Calculations on SiGe (P63mc) (ε_biax = -1.5% in the (0001) plane) with GFN1-xTB (tight binding) yield an energy relative to the unstrained structure of 5.601 meV per atom and an average in-plane stress (tensile positive) of -2.658 GPa.
Calculations on Pt3In5Al (P3m1) (uniaxially strained by -1% along [0001]) with PBEsol (remark: doubtful) yield an energy relative to the unstrained structure of 0.817 meV per atom.
Calculations on sphalerite (zinc(II) sulfide) (ε_biax = +1.5% in the (001) plane) with PBE+D3(BJ) yield an energy relative to the unstrained structure of 1.799 meV per atom and an average in-plane stress (tensile positive) of 1.263 GPa.
Calculations on hexagonal-diamond germanium (P63/mmc) (ε_biax = +0.75% in the (0001) plane) with GFN1-xTB (tight binding) yield an energy relative to the unstrained structure of 1.222 meV per atom and an average in-plane stress (tensile positive) of 1.052 GPa.
With PBE, we obtain for SnGe2 (P-6m2) (ε_biax = -1% in the (0001) plane) an energy relative to the unstrained structure of 2.356 meV per atom and an average in-plane stress (tensile positive) of -1.286 GPa.
Calculations on CdTiPAs (R3m) (ε_biax = +1% in the (0001) plane) with PBEsol yield an energy relative to the unstrained structure of 1.189 meV per atom and an average in-plane stress (tensile positive) of 0.872 GPa.
With PBEsol, we obtain for silver lanthanum tungstate (C2/m) (ε_biax = -3% in the (001) plane) an energy relative to the unstrained structure of 9.437 meV per atom and an average in-plane stress (tensile positive) of -3.599 GPa.
With LDA, we obtain for Ga3Al2P5 (Cm) (uniaxially strained by -2% along [100]) an energy relative to the unstrained structure of 3.968 meV per atom and a uniaxial stress σ (positive in tension) of -3.127 GPa.
With optB88-vdW, we obtain for ScInGaN3 (Imm2) (ε_biax = -1.2% in the (001) plane) an energy relative to the unstrained structure of 1.937 meV per atom and an average in-plane stress (tensile positive) of -1.872 GPa.
Calculations on GeSi2N4 (Pm) (-2.4% biaxial strain in the (100) plane) with PET-OMAD-S (machine-learned potential) yield an energy relative to the unstrained structure of 16.50 meV per atom and an average in-plane stress (tensile positive) of -10.12 GPa.
Calculations on GeSi2O6 (C222) (uniaxially strained by -2% along [001]) with PBE yield an energy relative to the unstrained structure of 1.417 meV per atom and a uniaxial stress σ (positive in tension) of -1.430 GPa.
Calculations on zinc-blende GaN (F-43m) (+2.4% uniaxial strain along [001]) with revPBE+D3 yield an energy relative to the unstrained structure of 3.261 meV per atom and a uniaxial stress σ (positive in tension) of 3.935 GPa.
Calculations on cubic perovskite barium titanium oxide (uniaxially strained by +1% along [110]) with PET-MAD-S 1.6 (machine-learned potential) yield an energy relative to the unstrained structure of 1.128 meV per atom and a uniaxial stress σ (positive in tension) of 2.809 GPa.
Calculations on a sheet of NbWS2Se2 (+1.5% biaxial strain in its plane) with CHGNet 0.3.0 (machine-learned potential) yield an energy relative to the unstrained structure of 3.454 meV per atom and an average in-plane stress σ_2D (+ tensile, − compressive) of 1.133 N/m.
Calculations on WSSe (Cm) (uniaxially strained by +1.5% along [010]) with PET-OMAD-S+D3(BJ) (machine-learned potential) yield an energy relative to the unstrained structure of 2.506 meV per atom and a uniaxial stress σ (positive in tension) of 3.098 GPa.
Calculations on titania(B) (C2/m) (ε_biax = +0.8% in the (001) plane) with GFN1-xTB (tight binding) yield an energy relative to the unstrained structure of 1.203 meV per atom and an average in-plane stress (tensile positive) of 2.265 GPa.
With PBE+D3(BJ), we obtain for ZrGeTe4 (Cmc21) (+1.5% shear strain between [100] and [001]) an energy relative to the unstrained structure of 0.403 meV per atom and a shear stress of 0.310 GPa.
With rigid-ion Morse (force field), we obtain for Zn2SnSiO6 (R3) (-1.2% biaxial strain in the (0001) plane) an energy relative to the unstrained structure of 4.019 meV per atom and an average in-plane stress (tensile positive) of -5.402 GPa.
With MACE-MPA-0 (machine-learned potential), we obtain for In2AlGaO6 (Cm) (-0.75% biaxial strain in the (001) plane) an energy relative to the unstrained structure of 1.164 meV per atom and an average in-plane stress (tensile positive) of -2.006 GPa.
With PBE, we obtain for Hg2Zn3SeTe4 (Imm2) (-1.5% biaxial strain in the (001) plane) (remark: doubtful) an energy relative to the unstrained structure of 2.292 meV per atom.
Calculations on M'-type yttrium tantalate (ε_biax = -3% in the (100) plane) with MACE-MPA-0 (machine-learned potential) yield an energy relative to the unstrained structure of 18.22 meV per atom and an average in-plane stress (tensile positive) of -8.042 GPa.
With PBE, we obtain for Ba2OTe (R-3m) (ε_biax = -0.75% in the (11-20) plane) an energy relative to the unstrained structure of 0.377 meV per atom and an average in-plane stress (tensile positive) of -0.223 GPa.
Calculations on LaBi2O4Cl (P4/mmm) (applied [110]–[001] shear of +2.25%) with PET-OMat-S (machine-learned potential) yield an energy relative to the unstrained structure of 0.145 meV per atom and a shear stress of 0.121 GPa.
Calculations on HfZrN2 (Pmmn) (ε_biax = +1% in the (001) plane) with PBE yield an energy relative to the unstrained structure of 3.862 meV per atom and an average in-plane stress (tensile positive) of 5.340 GPa.